Calculated properties

Hf2CuSi4 (Cmcm) by r2SCAN+rVV10 → crystal density 8.20 g/cc, ΔE vs. competing phases -3 meV per atom, cohesion energy 5.82 eV atom⁻¹, density of states at the Fermi level 0.25 per eV per atom
SmCoGe (Pnma) by r²SCAN → shear modulus μ 51 GPa, Young's modulus 122 GPa
Li2SiO3 (Cmc21) by a photodiode's simulation (drift-diffusion, with HSE06's gap and AMSET on r2SCAN's bands) (remark: for evenly absorbed light, since the calculation absorbs none) → PD bandwidth 0.90 GHz, J_sat 158.6 A/cm²
platinum digermanide (Pnnm), wavelength: 633, thickness: 10 by r²SCAN → CIELAB yellow-blue coordinate b* -6, chroma √(a*² + b*²) 6, solar absorptance of a flat surface 51 %, visible light transmittance of a film 10 nm thick 29 %, photon-energy span of the hyperbolic band 0.01 eV, variation of reflectance R with polarisation at 633 nm 11 points